CCN(ads) on Ir(111) by rev-vdW-DF2 -> minimum bond length from adsorbed-species carbon to surface iridium 2.03 angstrom, intramolecular C–C bond length of the adsorbed species 1.40 angstrom, intramolecular C–N bond length of the adsorbed species 1.17 angstrom